Sr3Ga2O6 (P21/c), carriers: electrons by HSE06 with spin-orbit coupling where it matters, over all directions -> average electron effective mass 0.44 m_0
InGa2AlO6 (Pna21) by a learned potential, harmonic, on a structure that the potential relaxed and DFT didn't -> lowest zone-center optical phonon frequency (MLIP, imaginary shown as negative) 51 cm⁻¹, highest zone-centre mode wavenumber from an ML force field neglecting LO/TO splitting 805 cm⁻¹, lowest phonon frequency at cell-doubling wavevectors from a machine-learning potential (negative if imaginary) 39 cm⁻¹, wavenumber of the largest imaginary mode from a machine-learned force field (written as negative, 0 if absent) 0 cm⁻¹, highest phonon wavenumber calculated with a machine-learning force field 820 cm⁻¹, ⟨ωph⟩ (ML potential) 408 cm⁻¹